Computed values

At the r2SCAN+rVV10 level, a cluster of 3 Bi atoms on a single layer of 1T-SnS2 (most favorable stacked or standing-up configuration) shows a shortest Bi-Bi distance within the cluster of 2.84 Å, a shortest distance to a surface S atom of 2.57 Å, a net Bader charge on the cluster of 0.75 e, a net Hirshfeld spin moment on the cluster of 0.0 μB and an adhesion energy against the free cluster frozen in this shape (positive if bound) of 1.17 eV.
At the RPBE//r2SCAN+rVV10 level, the reaction Al(py)2* + 3 F* → Al vacancy + AlF3(py)2(g) (py = pyridine) at a top Al atom (originally bonded to 5 F) on amorphous AlF3 (1.39 nm² cell) (remark: not checked against measurements; a state may be metastable; one site of one small amorphous model) shows a desorption energy of the etch product of 1.65 eV.
At the LAK + defect scattering theory level, interstitial N next to a vacancy of Al in PdAl in P213 (remark: not checked against measurements; another form may be the real one) shows a residual resistivity in the dilute limit of 51.5 μΩ cm per at.%.
At the HSE06 ΔSCF on r2SCAN geometries level, a vacant antimony site (Va_Sb) in GaSb (charge +1, atom: Ga with 3 Sb at 2.60 to 2.61 Å, 3.2 Å from the defect) (remark: such values missed their lab check, which had only other elements; one k-point can split like atoms by about 0.3 eV) shows a core-level Ga 2p binding-energy shift (relative to the perfect crystal) of 0.71 eV.
According to HSE06 on r2SCAN+rVV10 geometries, rutile TiO2 with 4 interstitial H and 1 Ti vacancy in 16 formula units (most stable configuration found, fully relaxed cell, P1 symmetry) (remark: not checked against measurements; the rutile cell can't hold a distortion that may lower it) has a calculated band gap of 3.50 eV.
According to HSE06 on r2SCAN geometries, the Ia-3 phase of In2O3 with phosphorus incorporated at 3.12% of its indium sites (9.5×10²⁰ dopants per cm³) (neutral dopant in a periodic supercell, site coordinated by 6 O, undoped r2SCAN lattice parameters, site symmetry 2, without SOC) (remark: not checked against measurements) has a band velocity relative to the undoped band's (corrected for the array's band folding, at the Fermi surface) of 1.01, a spectral weight kept by the unfolded band (at the Fermi surface) of 89 %, a share of the band on P (at the Fermi surface) of 0.6 % and a share of the band on the replaced atom before doping (at the Fermi surface) of 1.6 %.
According to B2GP-PLYP-D3(BJ)//ωB97X-D3(BJ), the gas-phase dissociation SbCl2(OSiMe3) → SbCl(OSiMe3) + Cl (remark: not checked against measurements) has a bond dissociation energy at 0 K of 3.50 eV.
At the RPBE//rev-vdW-DF2 level, the reaction Sc(MeCp)3* → Sc(MeCp)2* + (MeCp)* on Al/Sc-terminated Al3Sc(111) precovered with 6.9 CH3 per nm² (A = 2.03 nm²) (remark: only an estimate, as no saddle converged; the reactant is unbound in this method, so this means little) shows an activation barrier from the adsorbed reactant of 2.98 eV.